DFT results

Formula & Symmetry & System & Theory & Remark & Result \\
\hline
trigonal AlAs₃Ga₂ & P3m1, No. 156 & (0001) biaxial strain, ε = +2.4% & GGA-PBEsol & - & elastic strain energy 12.69 meV/atom; mean in-plane stress σ_∥ (positive = tensile) 3.577 GPa \\
AsSe2S3F & P1 & - & rVV10 & - & direction-averaged hole mass m_h (harmonic mean) 0.670 m_0; VRH shear modulus G 7.88 GPa; Hill-averaged Young's modulus 20.49 GPa; max. Γ phonon freq. (computed cell) 441.0 cm-1; ν (Hill average) 0.301 \\
orthorhombic BeS₂Zn & Pmn2₁, No. 31 & - & GGA-PBEsol & without LO-TO splitting & highest Γ-point phonon frequency 590 cm-1 \\
hexagonal AlB₂N₃ & P6₃mc, No. 186 & - & DD-r²SCANH & - & theoretical minimum direct energy gap 7.423 eV \\
monoclinic AlIn₂MgSr₂ & Cm, No. 8 & under uniaxial strain of +1.5% in the [010] direction & HSEsol+SOC & - & average volume per atom 28.2 Å³/atom \\
tetragonal AlCd₂NaS₄ & I4̄2m, No. 121 & in the NaMg₂AlS₄ lattice & DSH & - & theoretical minimum direct energy gap 4.079 eV \\
trigonal GeSe₃Sn₂ & P3m1, No. 156 & (112̄0) biaxial strain, ε = -1.6% & GGA-PBEsol & - & elastic strain energy 4.196 meV/atom; mean in-plane stress σ_∥ (positive = tensile) -1.844 GPa \\
rhombohedral As₄B₄InN & R3m, No. 160 & - & vdW-DF & - & direction-averaged hole mass m_h (harmonic mean) 0.309 m_0 \\